Simulation summary

Q: What does r²SCAN give for monoclinic Tl3MnCr2S6 (space group C2/m)?
A: The mean Bader basin volume (Tl) is 26.4 Å³, the mean Bader basin volume (Mn) is 10.3 Å³, the mean Bader basin volume (Cr) is 10.0 Å³ and the mean Bader basin volume (S) is 23.4 Å³.

Q: What does HSE give for Mg2Am3Sb3O14 (space group R-3m)?
A: The theoretical band gap is 2.34 eV.